Calculations on the (101) surface of TaCoSi [Pnma] (no spin) with r²SCAN yield a work function of 4.24 eV.
With r²SCAN, we obtain for tetragonal La2PdGa7 [P4mm] a formation enthalpy of -0.70 eV per atom.
Calculations on rhombohedral Sc2SbP [R-3m] with r²SCAN yield a magnetic moment per atom of 0.00 μ_B/atom.
Calculations on orthorhombic MnV2O5 [Cmcm] with r²SCAN+U yield a largest atom-resolved magnetic moment of 4.10 Bohr magnetons, a magnetization of 0.00 T and an energy advantage of parallel spin alignment over the best alternative arrangement of -7 meV per magnetic atom.